First-principles data

formula & symmetry & functional & result \\
\hline
Al$_{3}$BP$_{3}$As & Pmm2 & DFT (PBEsol) & shear modulus (VRH average) 53.68 GPa; E$_{VRH}$ 135.0 GPa; VRH Poisson's ratio 0.258; Vickers hardness (empirical model) 8.106 GPa; polycrystalline longitudinal elastic wave velocity v$_{l}$ 7.511 km/s \\
InScAl$_{6}$N$_{8}$ & P3m1 & PET-MAD-S 1.6 (machine-learned potential) & shear modulus (VRH average) 84.03 GPa; E$_{VRH}$ 217.5 GPa; elastic constant C$_{11}$ 319.8 GPa; elastic constant C$_{12}$ 111.7 GPa; elastic constant C$_{13}$ 101.1 GPa; elastic constant C$_{33}$ 318.6 GPa \\